{"formula": "ScZr4N (110)", "sg": "C2/c", "xc": "r²SCAN", "specific surface energy [J/m²]": 1.78}
{"formula": "SrIr2O6", "sg": "P-31m", "case": "(2-1-14) surface", "xc": "r²SCAN", "specific surface energy [J/m²]": 0.92}